Simulation summary

With DFT-PBEsol, we obtain for a (001) film of RuGaO4 (about 8 Å thick ({101} on the underlying tetragonal axes), with S for the outermost O) a mean distance to the nearest neighbour of 1.953 Å, a height between the outermost atoms of 8.040 Å and a distance from a replaced site to the nearest atom of the rest of the film of 2.202 Å.

Calculations on CaMgSb2(100) surface in #59 (6.5 Å thick film) with DFT-r2SCAN yield a mean distance to the nearest neighbour of 2.969 Å, a distance between the film's outermost nuclei of 4.727 Å and a shortest distance between two atoms of 2.700 Å.